Computed values

DFT-r2SCAN predicts that a Ga atom (bonded to 4 O; 3.96 Å from the defect) at an O vacancy holding one H (charge -1; as H on metal; the missing O was bonded to 3 In and 1 Ga; nearest metals Ga at 1.5 Å, Zn at 1.9 Å, Ga at 2.2 Å, Zn at 3.2 Å and Ga at 3.3 Å) in glassy InGaZnO$_{4}$ (remark: not checked against measurements; a learned potential made the glass; metals trap two of the electrons, and in HSE06 such forms are almost never as stable as charge +1; without the cell's charged background, about 0.2 eV higher per unit of positive charge; with the core hole its sign may differ) has an initial-state Ga 1s core-level shift (CLS) from the mean Ga binding energy in the defect-free film of -0.16 eV and an initial-state contribution to the Ga 1s binding energy shift, referenced to the same atom with no defect present of 0.03 eV.